SCAN+rVV10 run on Au4GaSnSb2 (space group I4/mmm), neutral Sb-on-Au antisite defect (Sb(Au)) (next to 1 Ga, 4 Sb and 1 Sn), 32-atom supercell, referenced to the pure elements (remark: doubtful: it includes the strain energy of another functional's geometry) finished: energy of formation = 0.17 eV
DD-r²SCANH run on CsO3Br (space group R3m), S incorporated on the Br sublattice (S(Br)), 1 in every 9 substituted finished: calculated largest energy gap near the Fermi level = 5.711 eV, calculated HOMO-LUMO energy gap ΔEHL = 5.711 eV, net μ_spin per cell = 1 μB, maximum spin magnetic moment on a single atom = 0.147 μB
SCAN+rVV10 run on CaPb2Te3, thin (010)-oriented layer, roughly 10 Å in thickness, outermost Ca sites occupied by Sr finished: E_vac − E_VBM = 4.42 eV
HISS run on MgAg2GeSe4 (space group I-4), (100) surface, 11.9 Å film finished: calculated VBM–CBM gap = 2.11 eV